Simulation summary

Nb5Cu4Si4 (321) surface in I4/m by r2SCAN => γ_surf 2.3 J/m^2